a tunnelling model on r2SCAN (VASP, relaxed) predicts that Ga for Ge in the film (site 10, with 8 Ti and 1 Si as neighbours) at a contact of amorphous Ti0.62(Si,Ge)0.38 on Si0.5Ge0.5, sample 1 has a log10 of the contact resistivity in Ω cm² of -9.05.
a tunnelling model on r2SCAN (VASP, relaxed) gives the Sb_Si defect coordinated to 2 Ge and 2 Si at site 2 in plane 2 of Si0.5Ge0.5/a-Ni0.50(Si,Ge)0.50 junction sample 1 a log10 of the contact resistivity in Ω cm² of -9.25.
a tunnelling model on HSE06 + spin-orbit coupling predicts that the Se_Si defect coordinated to 2 Ge and 2 Si at site 1 in plane 5 of Si0.5Ge0.5/a-Ti0.50(Si,Ge)0.50 junction sample 2 has a log10 of the contact resistivity in Ω cm² of -9.46.
a tunnelling model on HSE06 (VASP, unrelaxed) predicts that substitutional S on Si site 8 of plane 4, with 4 Si nearest neighbors, in wide sample 9 of an amorphous Ti0.50Si0.50 contact to Si has a log10 of the contact resistivity in Ω cm² of -9.37.